bare W(110), surface W atom (bonded to 10 W, and to Cl of the adsorbate; level with the adsorbate-free surface's top heavy atom; one of 2 alike) beside reacted ClF3 (split into Cl (on W) and 3 × F (on W)), coverage 0.88 per nm² by r2SCAN+rVV10 (remark: other products may be lower) → shortest W-W bond distance 2.62 Å, longest W–W bond 3.19 Å, W–Cl(ads) bond length 2.48 Å